Simulation summary

compound; system; theory; remark; segregation energy from a substitutional site in bulk Ru (negative if bound) [eV]
Pd impurity in the Σ7 (0001) twist GB of hcp Ru; solute swapped for a Ru atom 3.2 Å from the plane of the boundary, one per 1.33 nm² of boundary area; r2SCAN; this method missed its lab check; 0.11